First-principles data

When tetragonal Nb8Ga (space group I4/mmm) is calculated with r2SCAN+SOC, the heat of formation is -0.09 eV atom⁻¹.